{"formula": "orthorhombic CuLi2NbS2Se2", "sg": "Cmm2", "xc": "hybrid DFT (HSE06)", "calculated band gap [eV]": 2.8}
{"formula": "Ba2TiO4", "sg": "P21/c", "xc": "hybrid DFT (HSE06)", "calculated band gap [eV]": 5.7}
{"formula": "FeOF", "sg": "Pmn21", "xc": "DFT (r2SCAN)", "calculated band gap [eV]": 1.8}
{"formula": "Na6Cu3Ti2GeO12", "sg": "C2/m", "xc": "r²SCANh", "calculated band gap [eV]": 2.5}